First-principles data

Sr2NiAuN in P4/mmm | SCAN+rVV10 | atomic volume 20 Å3/atom
SrCaCd2Sn2 in P3m1 | r2SCAN | atomic volume 28 Å3/atom
Mg3ZnO2S2 in C2 | PBEsol | atomic volume 16 Å3/atom
MoSe3 in Imma | LDA | atomic volume 22 Å3/atom
NiTa7 in P4/mmm | SOGGA | atomic volume 17 Å3/atom
TiTaW2 in F-43m | PBEsol | atomic volume 16 Å3/atom
La2PtCu in Amm2 | HSE06 | atomic volume 26 Å3/atom
Ba2AgCuP2 in P-6m2 | r²SCAN+rVV10 | atomic volume 24 Å3/atom